Ti (space group #194) was studied in PBEsol on rescaled r2SCAN geometries, where its bulk electronic density of states at EF equals 0.924 states/(eV atom).